DFT results

| Formula | Symmetry | Method | Computed band gap [eV] |
|---|---|---|---|
| B24As3P | R3m | r2SCAN+rVV10 | 2.79 |